First-principles data

1. Mo4Cr2CN5 (P3m1), (0001)-plane biaxial strain: -3.6%, cell clamped out of plane: SevenNet-0 (machine-learned potential) energy relative to the unstrained cell 51.80 meV/atom, mean in-plane stress, positive in tension -27.02 GPa
2. Lu2AsPO8 (I-4m2), (100)-plane biaxial strain: -0.8%: PBEsol energy relative to the unstrained cell 2.110 meV/atom, mean in-plane stress, positive in tension -3.265 GPa